DFT results

formula, space group, system, theory, remark, substitution energy E_sub [eV]
Se4 Ta1 W1, -, "Sb at the Ta position (Sb_Ta) in a sheet, 1 out of 6", DFT (PBE), -, 3.34
C15 NbCr2, -, "Mo at the Cr position (Mo_Cr), 1 out of 16", r2SCAN+rVV10, doubtful: it includes the strain energy of another functional's geometry, 0.12
C1 N1 Ti2, "Pmmn, #59", "S at the N position (S_N), 1 out of 8", DFT (PBEsol), -, 2.37
ordered TiGe0.5Si1.5, "P2, #3", "Ga at the Ge position (Ga_Ge) (site 1 of 2), 1 out of 6", DFT (PBEsol), -, 0.30
Cd2Zn3O5, Cm, "S substituting for O (site 2 of 5), 1 in 15", WC, doubtful: it includes the strain energy of another functional's geometry, 1.63
Bi1 Sb5 Te6, "P3m1, #156", "Sn at the Sb position (Sn_Sb) (site 3 of 5), 1 out of 15", PET-OMAD-S+D3(BJ) (machine-learned potential), -, -0.45
α-Ga, -, "substitutional Al dopant (Al_Ga), 1 out of 32", MACE-MPA-0 (machine-learned potential), -, 0.14
ZrSnS4, P3m1, "Al substituting for Sn, 1 in 4", DFT (LDA), doubtful: it includes the strain energy of another functional's geometry, -0.62
Hf1 N3 Ti1 Zr1, "P3m1, #156", "B at the N position (B_N) (next to 3 Hf and 3 Zr), 1 out of 12", DFT (PBEsol), doubtful: it includes the strain energy of another functional's geometry, 2.95
N7 Sc4 Y3, "R3m, #160", "Al at the Y position (Al_Y) (site 3 of 3), 1 out of 9", DFT (PBEsol), doubtful: it relaxed to a cell whose proportions differ from the given one's by over 8%, 2.25
Mg4Se3S, Pm-3m, "Cl substituting for S, 1 in 4", r2SCAN+rVV10, doubtful: it includes the strain energy of another functional's geometry, 1.22
β-Si3N4, -, "Ge at the Si position (Ge_Si), 1 out of 12", DFT (r2SCAN), doubtful: it includes the strain energy of another functional's geometry, 2.81
Y4SeSTe4, Imm2, "Bi substituting for Te (site 1 of 2), 1 in 12", DFT (PBE), doubtful: it includes the strain energy of another functional's geometry, 2.21
Al2 N1 P1, "C222, #21", "O at the P position (O_P), biaxially strained by +0.8% in the ordered crystal's own (110) plane, 1 out of 8", DFT (r2SCAN), -, -3.38
InGa3Te4, P3m1, "Pb substituting for In, 1 in 4", rev-vdW-DF2, doubtful: it includes the strain energy of another functional's geometry, 0.86
Nb1 Te4 W1, "P-6m2, #187", "I at the Te position (I_Te) (next to 3 Nb), 1 out of 16", rev-vdW-DF2, -, -0.78